Calculated properties

formula, system, method, remark, result
gas-phase reaction Ru(CO)4(py) → Ru(CO)4 + pyridine, py: pyridine, ωB97M-V//PBE0-D3(BJ), this method missed its lab check, "BDE at 298 K 102.0 kJ mol⁻¹; free energy change ΔG for the reaction at 298 K, 1 bar 54 kJ mol⁻¹; free energy change ΔG for the reaction at 500 K, 1 bar 20 kJ mol⁻¹; free energy change ΔG for the reaction at 700 K, 1 bar -15 kJ mol⁻¹"
EtSH adsorbed on amorphous SiO2 with 4.1 Si-CH3 per nm², "molecular adsorption, coverage 0.69 nm⁻²", r²SCAN+rVV10, "one small patch, and a learned potential made the glass", smallest interatomic distance between non-bonded adsorbate S and surface H atoms 2.85 angstrom